Calculated properties

- Fe8Co2Si (iron cobalt silicide) (C2/m), (112) surface: r2SCAN meta-GGA specific surface energy 2.59 J m-2
- LuYO2(O2) (P3m1), (01-11) surface: r2SCAN meta-GGA specific surface energy 0.40 J m-2